Calculated properties

Within optB86b-vdW, the (001) surface of SiO2 in P21/c (4.1 Å film) (remark: doubtful: it includes the strain energy of another functional's geometry) is found to have a surface energy σ of 0.7 J m⁻². Experiment gives SiO2 (amorphous) a mean surface energy of 0.259 J/m² (296 K, heat of solution). The (100) surface of MoNi2Si2 in P4/mbm (6.7 Å film) was studied in MACE-MPA-0 (machine-learned potential), where its surface energy σ equals 2.3 J m⁻². Within HSE03, the (11-20) surface of ZrPdAg in #194 (film thickness 4.7 Å) (remark: doubtful: it includes the strain energy of another functional's geometry) is found to have a surface energy σ of 1.3 J m⁻². Within DFT-HSE06, the (11-20) surface of PbSnTe2 in #160 (film thickness 8.8 Å) is found to have a surface energy σ of 0.2 J m⁻².